First-principles data

crystal  space group  case  theory  remark  theoretical band gap [eV]
InGa5As6  P-4m2  -  DFT-r2SCAN  -  0.69
NbCo3Al2  P4/mmm  at 5 GPa  HSEsol  -  0.00
HfCuIn  P63mc  -  DFT-HSE06  -  0.00
SnSTe  C2/m  +0.8% biaxial strain in the (100) plane  DFT-HSE06  -  0.00
Mg3Hg2Se5  I-4m2  -  DFT-r2SCAN  -  0.98
CaMnRhAsP  Imm2  -  DFT-HSE06  -  0.00
ScGaN2  P4/nmm  on the lattice of ScInN2  DFT-HSE06  doubtful: a control may not isolate what it is meant to, or may not be quite as described  1.87
Pd8NiPt  Cmmm  -  DFT-HSE06  -  0.00